Formula	Space group	Method	Static dielectric constant ε0	experiment
double perovskite Ca2InNbO6	-	DFT (LDA)	26	Ca(In0.5Nb0.5)O3 (alloy, perovskite): static permittivity 30 (ceramic, microwave frequency)
PbF2	Fm-3m	DFT-PBEsol	29	static permittivity 29.3 (cubic)